triclinic CuAu2AsO4 (P1, no. 1) / self-consistent phonons (a learned potential corrected by r2SCAN, on DFT's structure as the potential relaxed it when warm) (remark: relaxed again to an a axis 8% shorter than its try's) / temperature above which the structure is dynamically stable by SCPH with a machine-learning potential corrected to r2SCAN: 0.0 K / lattice anharmonicity σ at room temperature (SCPH with an r²SCAN-corrected force field, zero-point effects omitted): 0.26 / static-limit frequency of the lowest-lying mode that doubles the unit cell, from SCPH at room temperature with a machine-learned potential corrected to the r2SCAN level: 22 cm^-1 / static ω(Γ) of the lowest optical branch at room temperature (SCPH, ML potential corrected to r2SCAN): 51 cm^-1 / static ω of the lowest optical phonon at Γ (if polar, T = 300 K, SCPH, r²SCAN-corrected ML potential): 51 cm^-1 / minimum static SCPH frequency in the supercell at room temperature with a machine-learned potential corrected to r2SCAN: 19 cm^-1
triclinic Ba3Sb2O6 (P-1, no. 2) / self-consistent phonons (a learned potential corrected by r2SCAN, on DFT's structure as the potential relaxed it when warm) / temperature above which the structure is dynamically stable by SCPH with a machine-learning potential corrected to r2SCAN: 0.0 K / lattice anharmonicity σ at room temperature (SCPH with an r²SCAN-corrected force field, zero-point effects omitted): 0.29 / static-limit frequency of the lowest-lying mode that doubles the unit cell, from SCPH at room temperature with a machine-learned potential corrected to the r2SCAN level: 21 cm^-1 / static ω(Γ) of the lowest optical branch at room temperature (SCPH, ML potential corrected to r2SCAN): 36 cm^-1 / static ω of the lowest optical phonon at Γ (if polar, T = 300 K, SCPH, r²SCAN-corrected ML potential): 36 cm^-1 / minimum static SCPH frequency in the supercell at room temperature with a machine-learned potential corrected to r2SCAN: 21 cm^-1